DFT results

Crystal & Theory & Specific interfacial energy [J m-2] \\
\hline
WB2 on diamond(110) & r2SCAN & 4.65 \\